Within revPBE, the (11-20) surface of MoSi3C4 (P3m1) (6.2 Å film) is found to have a calculated smallest direct gap of 0.314 eV.

A (001)-oriented surface of B20 NiSi (d$_{slab}$ = 11.2 Å) was studied in optB88-vdW, where its work function equals 4.92 eV. When NiSi (Pnma) is measured, the work function is 4.84 eV.

Within DFT (LDA), a (100)-oriented surface of Ga1 Mn1 Ni2 (I4/mmm) (d$_{slab}$ = 5.6 Å) is found to have a calculated band gap of 0.00 eV. Experimentally, bulk Ga1 Mn1 Ni2 (phase not stated) has a band gap of 0 eV (metallic, no gap).

Within DFT-PBE, Sn2PbGe3Si4 (Pm) is found to have an energy of mixing from Sn3Ge3Si4 and Pb3Ge3Si4 in the Cm structure of 0.776 meV/atom.

Ga1 In1 Se2 (R3m) was studied in PBE+D3(BJ), where its lattice constant a equals 3.896 Å, its lattice constant c equals 24.38 Å, its density equals 5.323 g/cm³, its mean distance to the nearest neighbour equals 2.571 Å and its mean spacing of the layers equals 8.128 Å.

Within optB86b-vdW, a (10$\bar{1}$0)-oriented surface of wurtzite ZnS (P6$_3$mc) (d$_{slab}$ = 6.6 Å) (remark: doubtful: it includes the strain energy of another functional's geometry) is found to have a surface energy of 0.58 J/m2.

Within DFT-PBE, a (110)-oriented surface of 3C-SiC (hydrogen-terminated film, 10.8 Å thick) is found to have a surface energy relative to the bulk and H2 molecules of -0.081 J/m².

Within MACE-MPA-0+D3(BJ) (machine-learned potential), Hg1 S3 Se3 Zn5 (P3m1) is found to have a formation energy of -0.65 eV/atom.

Within MACE-MPA-0 (machine-learned potential), In incorporated on the Sn sublattice (In$_{\mathrm{Sn}}$) in Ag6 Sb1 Sn1 (Pmm2) (1/4 substitution) is found to have a substitution energy of -0.09 eV.

Within DFT-PBEsol, a (001)-cut slab of Al1 Ge1 Mn1 (t ≈ 12 Å, outermost Al atoms replaced with In) is found to have a work function of 4.63 eV.

Within rev-vdW-DF2, Br12 Ir2 Mn1 Ti1 (C2) is found to have a calculated band gap of 0.43 eV.

rutile-type RuO$_2$ (ε$_{biaxial}$ = +1%, strain plane (001)) was studied in DFT-PBEsol, where its lattice constant a equals 4.511 Å and its lattice constant c equals 3.071 Å. When unstrained RuO2 (tetragonal, P42/mnm) is measured, a = 4.51, c = 3.11 Å.

A (001)-oriented surface of Rh (d$_{slab}$ = 11.5 Å) was studied in WC, where its work function equals 5.20 eV. As measured, Rh (Fm-3m) has a work function of 4.98 eV (thermionic).

Within vdW-DF2, a (10$\bar{1}$0)-oriented surface of wurtzite CdS (d$_{slab}$ = 7.3 Å) is found to have a calculated band gap of 1.67 eV. Measurements on bulk CdS (greenockite, P63mc) find a band gap of 2.4 eV.

Within rigid-ion Morse (force field), Mg1 O4 Zn3 (Imm2) is found to have a volume of 10.9 Å³/atom.

Within DFT-PBE, a neutral Ge vacancy (site 5 of 5) in SnGe5 (P3m1) (24-atom cell) is found to have a mean outward shift of the defect site's first shell of neighbours of -0.292 Å and a largest shift of a host atom of 0.317 Å.

Within WC, the (001) surface of rutile VO2 (P42/mnm) (7.0 Å film) is found to have a surface energy of 1.59 J/m2.

Within r2SCAN+D3(BJ), a neutral vacancy on the Mo sublattice (V$_{\mathrm{Mo}}$) (next to 3 Se and 3 Te) in Mo1 Se3 Te1 W1 (P3m1) (periodic cell with 36 atoms) is found to have a calculated gap between filled and empty levels of 0.000 eV.

Neutral vanadium on the Li site in Al1 Li2 O4 V1 (Pmmn) (periodic cell with 32 atoms) was studied in DFT-PBEsol, where its net spin moment of the cell equals 10 μB and its largest spin moment on one atom equals 1.596 μB.

A neutral P-on-As antisite (next to 1 Al and 3 In) in In3AlGa2P3As3 (P31m) (36-atom cell, from the pure elements) was studied in DFT-PBE, where its formation energy equals -0.22 eV.

Within DFT-PBE, a (100)-cut slab of Mg3 O4 Zn1 (t ≈ 8 Å, outermost Mg atoms replaced with Sn) is found to have an ionization potential of 4.24 eV.

Within DFT (LDA), Br1 Cu1 Ga1 I3 (Cm) (remark: doubtful: it includes the strain energy of another functional's geometry) is found to have a formation energy of -0.65 eV/atom.

A neutral N vacancy (site 1 of 3) in HfZrTiN3 (Imm2) (30-atom cell, from the pure elements) was studied in rev-vdW-DF2 (remark: doubtful: it includes the strain energy of another functional's geometry), where its formation energy equals 3.55 eV.

A nanosheet of As1 O4 P1 (Pnma) (2-layer stack) was studied in rev-vdW-DF2 (remark: doubtful), where its electron effective mass equals 1.07 m_e.

Within DFT-PBE, Ge1 N2 Zn1 (P3m1) is found to have a lattice constant a of 3.214 Å, a lattice constant c of 5.358 Å, a density of 5.752 g/cm³, a mean distance to the nearest neighbour of 1.899 Å and a shortest distance between two atoms of 1.808 Å.

Co9 Mo1 Nb2 (R3m) was studied in SevenNet-l3i5 (machine-learned potential), where its volume equals 11.9 Å³/atom.

A (110)-oriented surface of Be1 Fe1 Ni2 (P4/mmm) (d$_{slab}$ = 3.6 Å) was studied in DFT-PBE, where its magnetic moment equals 0.87 μB/atom.

A (100)-oriented surface of Al1 As3 In4 P2 (C2) (d$_{slab}$ = 9.4 Å) was studied in DFT-PBEsol, where its electron affinity equals 3.55 eV.

A (110)-oriented surface of bcc Fe (Im$\bar{3}$m) (d$_{slab}$ = 11.9 Å) was studied in RPBE, where its calculated band gap equals 0.00 eV. As measured, bulk Fe (Im-3m) has a band gap of 0 eV (a metal, no gap).

GeSi4 (Cm) was studied in HSE06@PBE, where its calculated widest gap near the Fermi level equals 1.103 eV and its calculated gap between filled and empty levels equals 1.103 eV. Measurements on Si0.8Ge0.2 (alloy, amorphous) find an optical gap of 1.62 eV (film, hydrogenated (a-Si1-xGex:H), glow discharge).

Within DFT (LDA), a neutral Pd interstitial (Pd$_{\mathrm{i}}$) in Pd1 Pt1 Te2 (R3m) (periodic cell with 28 atoms) is found to have a density of states within about 0.4 eV of the Fermi level of 0.486 states/eV per atom.

Within DFT-PBEsol, Cd2 Mg1 S1 Se2 (P2$_1$) is found to have a volume of 26.3 Å³/atom.